Simulation summary

According to mBEEF, In₂NiIr₂Zr₃Mg in Amm2 (remark: doubtful: it includes the strain energy of another functional's geometry) has a formation enthalpy of -0.65 eV atom⁻¹.